Simulation summary

| Compound | Case | Theory | E_vac − E_CBM [eV] |
|---|---|---|---|
| β-zirconium nitride chloride | atomically thin sheet, 1 layer | r2SCAN+rVV10 | 4.7 |